Simulation summary

According to PBE0-D3(BJ)//ωB97X-D3(BJ), the gas-phase protolysis SiH(CH3)3 + CH3C(O)OH → Si(CH3)3(OC(CH3)(O)) + H2 has a ΔrH(298 K) of -88.7 kJ mol⁻¹. At the LAK on r²SCAN geometries level, Nb_Ti-doped cubic SrTiO3 (Pm-3m) at 3.7% Ti-site occupancy (6.2×10^20 cm^-3) (neutral dopants in a periodic supercell, undoped r2SCAN lattice parameters, without SOC) (remark: not checked against measurements; forms that distort the whole host were lower) shows a free electrons per dopant of 1. At the r2SCAN level, P on In's site in zinc-blende InP (F-43m) (charge +1, Td symmetry, local vibrational mode: the 2nd highest of 4, mostly of atoms other than the defect's P, 3-fold degenerate, in a phonon gap) (remark: its lab check passed, but had no case like this; the structure changed as it relaxed; the cell may be too small) shows an ω_harm of 275 cm-1 and a vibrational wavenumber in the harmonic approximation using a cell with 64 sites and a single k point of 277 cm-1. At the B2GP-PLYP-D3(BJ)//ωB97X-D3(BJ) level, the gas-phase dissociative ionization e⁻ + PtCl2(tmeda) → PtCl(tmeda) + Cl⁺ + 2 e⁻ (tmeda: tetramethylethylenediamine) (remark: not checked against measurements) shows a thermochemical threshold at 0 K of 16.95 eV. According to r²SCAN ΔSCF on r²SCAN+rVV10 geometries, an O atom (in CH3O3S; bonded to S, and to Ga of the surface) of the adsorbed product of the step OH* + MeSO3H → O3SMe* + H2O on hydroxylated (010) surface of β-Ga2O3 with OH densities of 5.8 nm⁻² (terminal) and 5.8 nm⁻² (bridging) (adsorbate coverage of 0.73 per nm²) (remark: not checked against measurements; the product may have lower forms) has an O 1s binding energy minus that of O bonded to S in gaseous CH3SO3H of -1.11 eV, an initial-state part of the O 1s shift (relative to O bonded to S in gaseous MeSO3H) of 0.49 eV and a final-state (screening) part of the O 1s shift (relative to O bonded to S in gaseous MeSO3H) of -1.60 eV. According to CCSD(T)//ωB97X-D3(BJ), the gas-phase DEA channel WCl4(OH) + e⁻ → WCl4 + OH⁻ (remark: not checked against measurements) has a thermochemical threshold at 0 K of 1.76 eV. At the HSE06 ΔSCF on r²SCAN+rVV10 geometries level, a Si atom (in C6H18SbSi2Sn; bonded to 3 C and Sb; one of 2 alike) of the adsorbed product of the step O-SnCl* + Sb(SiMe3)3 → O-Sn(Sb(SiMe3)2)* + SiMe3Cl (earlier: SnCl2 binds at O-H and loses Cl as HCl) on α-cristobalite SiO2(101) with 4.9 single silanols per nm² (coverage 0.61 per nm²) (remark: not checked against measurements; the product may have lower forms; less sure, as electrons probably drifted into a level that the hole pulls down) shows a core-level Si 2p3/2 binding-energy shift (relative to Si bonded to 3 C and Sb in gaseous Sb(SiMe3)3) of -0.18 eV. At the transition-state theory on r²SCAN+rVV10 level, the etch step (*Ge)(*GeF)2GeF + HCl(g) → (*Ge)(*GeF)GeClF + *GeHF (HCl breaking the Ge-Ge chain bond) on slab of Ge(110) whose top-layer atoms are each capped with one F (1.36 nm² surface cell) (remark: this method missed its lab check on barriers) shows a log base 10 of the number of barrier crossings per second per open site from the gas at 25 °C and 1 Torr of -20.1, a log base 10 of the number of barrier crossings per second per open site from the gas at 250 °C and 1 Torr of -10.4, a log base 10 of the number of barrier crossings per second per open site from the gas at 600 °C and 1 Torr of -5.0, a log10 of the elementary-step rate constant in s⁻¹ from the adsorbed state at T = 25 °C of -15.8, a log10 of the elementary-step rate constant in s⁻¹ from the adsorbed state at T = 250 °C of -3.8 and a log10 of the elementary-step rate constant in s⁻¹ from the adsorbed state at T = 600 °C of 2.6. According to LDA, HfO2:(Sc,H) in the polar Pca2₁ phase, 6.25% cation-site Sc and 3.12% anion-site H (fully relaxed, one Hf30Sc2O62H2 SQS, lowest unconstrained polarization switching pathway found for 32 f.u.) (remark: not checked against measurements) has a transition-state energy for polarization switching, relative to the initial polar state of 48.4 meV per formula unit. At the collision-limit rate theory on CCSD(T)//ωB97X-D3(BJ) level, the metathesis reaction ScHBr2 + AlH3 → ScH2Br + AlH2Br in the gas phase (remark: not checked against measurements; no saddle was found, and the real rate may be far lower; the pair may be trapped as a complex) shows a log10 of an upper bound on the high-pressure-limit rate coefficient in cm³ molecule⁻¹ s⁻¹ at 100 °C of -18.8, a log10 of an upper bound on the high-pressure-limit rate coefficient in cm³ molecule⁻¹ s⁻¹ at 200 °C of -16.6, a log10 of an upper bound on the high-pressure-limit rate coefficient in cm³ molecule⁻¹ s⁻¹ at 300 °C of -15.1 and a log10 of an upper bound on the high-pressure-limit rate coefficient in cm³ molecule⁻¹ s⁻¹ at 400 °C of -14.1. At the HSE06 level, the Cu-Na pair (CuZn–NaZn) in wurtzite ZnO (P63mc, hexagonal) (charge 0, spin 1, about Cs symmetry, nucleus: O with 1 Cu at 1.93 Å and 3 Zn at 1.99 to 2.02 Å, 1.93 Å from the atom with the most spin) shows an oxygen-17 hyperfine interaction tensor eigenvalue closest to zero of 3.25 MHz, a ¹⁷O principal hyperfine coupling constant (middle by magnitude) of -7.91 MHz, a largest-magnitude principal value of the ¹⁷O hyperfine tensor of -9.73 MHz and an A_iso^core(¹⁷O) of 6.92 MHz. At the RPBE//r²SCAN+rVV10 level, the reaction HCl(g) → HCl(surface, split or whole) on rearranged form of bare monoclinic ZrO2(001), after adsorbing 2.8 HCl per nm² (1.07 nm² cell) (remark: not checked against measurements; a rebuilt layer, which a real surface needn't reach) shows a mean reaction energy between zero coverage and this coverage of -1.20 eV and a ΔEr averaged over the coverage interval starting at 0.9 nm⁻² and ending at this coverage of -0.86 eV. According to r²SCAN+rVV10, In_5 on clean β-Mo2N(001) (adsorbed without reacting with the surface) (remark: this method missed its lab check; the slab's magnetism may be an artefact) has an energy of the non-flat (heaped or upright) geometry referenced to the flat-lying geometry of 0.60 eV. According to RPBE + defect scattering theory, interstitial C next to a vacancy of Nb in NbSi2 (P6222) (in a hole beside the vacant site) (remark: not checked against measurements) has an isotropic average of the dilute-limit defect resistivity per at.% of 83.1 μΩ cm per at.%. According to r²SCAN on HSE06 geometries, the Rh interstitial (Rh_i) in monoclinic HfO2 (P21/c, monoclinic) (charge +2, spin 1/2, about Ci symmetry, nucleus: O with 3 Hf at 2.04 to 2.12 Å, 4.99 Å from the atom with the most spin, mean of 2 alike) (remark: in a test radical the isotropic part was over 25% off the all-electron value) has an isotropic ¹⁷O hyperfine constant A_iso of -1.37 MHz and a uniaxial hyperfine constant b of the oxygen-17 nucleus (A∥ = a + 2b) of -0.81 MHz. According to PBE0-D3(BJ)//ωB97X-D3(BJ), the gas-phase silylation ZrF4 + SiH2Cl2 → Zr(SiHCl2)F3 + HF (remark: not checked against measurements; an atom bridges the metal and another atom in the product) has a ΔrH(298 K) of 206.2 kJ mol⁻¹.